Calculations on Co$_{3}$Si (space group I4/mcm) with r2SCAN yield a principal component of the electric field gradient at the silicon site of -0.76 ×10²¹ V/m² and an asymmetry parameter η of the Si EFG tensor of 0.32.
Calculations on BaPb$_{2}$Sb$_{2}$ (space group R$\bar{3}$m) with r2SCAN+rVV10 yield a Sb 5s-band center vs. E$_{F}$ (occupied states) of -9.09 eV, a n(Sb 5p) per atom summed over filled states of 3.9 and a Sb 5p-band center vs. E$_{F}$ (occupied states) of -2.21 eV.